DFT results

rev-vdW-DF2 gives rhombohedral Pb₃S₂I₂ (space group R3̄m, No. 166) a ΔEf of -0.60 eV per atom. DFT (r2SCAN) predicts that tetragonal Tl₂CrBr₄ (space group P4/mmm, No. 123) has a density of 5.23 g/cc, an E_compound − E_competing phases of 21 meV atom⁻¹ and an atomisation energy per atom of 2.83 eV per atom. DFT (PBE) predicts that trigonal Ni₃Zn₂Al (space group P3̄m1, No. 164) has a density of 7.64 g/cc, an E_compound − E_competing phases of 8 meV atom⁻¹, an atomisation energy per atom of 3.70 eV per atom and a density of states at the Fermi level of 0.57 per eV per atom. r²SCAN+D4 gives SiS2OF6 (space group P1) a density of 2.18 g/cc. hybrid DFT (HSE06) predicts that CoAsTe (space group P213) has a calculated smallest valence-to-conduction band separation at the same k-point of 1.17 eV. hybrid DFT (HSE06) predicts that tetragonal LiS (dilithium disulfide) (space group I4/mcm, No. 140) has a calculated band gap of 2.63 eV. DFT (r2SCAN) gives tetragonal KScBr₄ (space group I4₁/a, No. 88) a magnetic moment per atom of 0.00 Bohr magnetons per atom. DFT (PBE) gives hexagonal LaMgZn (space group P6̄2m, No. 189) a calculated band gap of 0.00 eV.